Calculated properties

- monoclinic HfO2 (P21/c, #14), silver substituting for hafnium (Ag_Hf), spin state with total moment 1 μB for defect charge 0 and 0 μB for defect charge -1: HISS + one-dimensional multiphonon theory with HSE06 coupling (remark: one charge is never the lowest (negative U); the host also self-traps holes; from an extrapolated curve; other routes probably dominate; such values missed their lab check badly, and real capture can be far faster) direct non-radiative multiphonon capture cross-section for holes at 300 K, defect initially in charge state -1 9.5e-15 cm²
- beta-Si3N4, oxygen substituting for nitrogen (O_N), 3-fold Si-coordinated N site, mean distance 1.73 Å, total magnetic moment 1 μB for q = 0 and 0 μB for q = -1: HSE06 + one-dimensional multiphonon theory (remark: one charge is never the lowest (negative U); other routes probably dominate; such values missed their lab check badly, and real capture can be far faster) direct non-radiative multiphonon capture cross-section for holes at 300 K, defect initially in charge state -1 2e-23 cm², direct non-radiative multiphonon capture cross-section for holes at 150 K, defect initially in charge state -1 7.7e-24 cm², direct non-radiative multiphonon capture cross-section for holes at 450 K, defect initially in charge state -1 1.2e-22 cm², nonradiative hole capture coefficient at 300 K, direct multiphonon emission, for a centre initially in charge state -1 2.4e-16 cm³/s, E_a(σ_p) near 300 K, q = -1 before capture 0.08 eV
- InGaZnO4 (P2/m, #10), gallium vacancy adjacent to the oxygen vacancy (V_Ga–V_O), cation-ordered structure, O site coordinated by 2 Ga + 2 Zn, average distance 2.03 Å, total magnetic moment 1 μB for q = +2 and 2 μB for q = +1, metastable configuration for q = +1: HSE06 + one-dimensional multiphonon theory (remark: one charge is never the lowest (negative U); one charge would lose its carrier to a band; from an extrapolated curve; other routes probably dominate; such values missed their lab check badly, and real capture can be far faster) direct NMP electron capture cross section, 300 K, charge state +2 1.1e-16 cm², direct NMP electron capture cross section, 150 K, charge state +2 3.6e-20 cm², direct NMP electron capture cross section, 450 K, charge state +2 1.9e-15 cm², electron capture coefficient C_n at 300 K by direct multiphonon capture, initial charge state +2 2.5e-09 cm³/s, activation energy of the electron capture cross-section near 300 K, charge state +2 0.22 eV
- 4H-SiC, carbon antisite on the silicon site adjacent to a hydrogen interstitial defect (C_Si–H_i), at a cubic (k) Si lattice site, total spin moment 1 μB in the 0 charge state and 0 μB in the -1 charge state: HSE06 + one-dimensional multiphonon theory (remark: other routes probably dominate; depends on where the coupling is taken; such values missed their lab check badly, and real capture can be far faster) direct non-radiative multiphonon capture cross-section for holes at 300 K, defect initially in charge state -1 3.1e-22 cm², direct non-radiative multiphonon capture cross-section for holes at 150 K, defect initially in charge state -1 6e-22 cm², direct non-radiative multiphonon capture cross-section for holes at 450 K, defect initially in charge state -1 2.5e-22 cm², nonradiative hole capture coefficient at 300 K, direct multiphonon emission, for a centre initially in charge state -1 2.8e-15 cm³/s, E_a(σ_p) near 300 K, q = -1 before capture -0.02 eV